compound; space group; method; magnetic moment [μB per atom]
Li3Fe2P3O8; Pm; r²SCAN+U; 0.00
Cs3Ca2Br7; I4/mmm; r²SCAN0; 0.00
Ba3Y4O9; R32; PBE; 0.00
Rb6(As2O7)(ClO4)2; R-3m; r²SCAN+rVV10; 0.00